Computed values

MoLi3Se3F3 (R3, no. 146) was studied in DFT (PBEsol), where its ΔH_f equals -1.59 eV atom⁻¹.